{"formula": "C8H8N2O2S4Zn", "sg": "P-1", "xc": "r2SCAN+rVV10", "elastic constant (C45) [GPa]": 1.1, "elastic constant (C46) [GPa]": 1.6, "elastic constant (C56) [GPa]": 1.2}
{"formula": "BaPb2P2", "sg": "R-3m", "xc": "r2SCAN+rVV10", "electron mass (in the ab plane) [m_e]": 0.13, "electron mass (along c) [m_e]": 0.75}
{"formula": "K₆CaI₈", "sg": "Fm3̄m, no. 225", "xc": "r2SCAN+rVV10 shifted to the HSE06 gap", "refractive index at long wavelengths": 1.73, "electronic permittivity": 2.99, "refractive index at 589 nm": 1.77, "Abbe number": 26, "onset of direct absorption at 1 per μm [eV]": 5.15, "computed onset above band gap [eV]": 0.01}
{"formula": "LiCeIn2Cl6", "sg": "C2/m", "xc": "HSE06 hybrid DFT", "computed least direct gap [eV]": 4.01}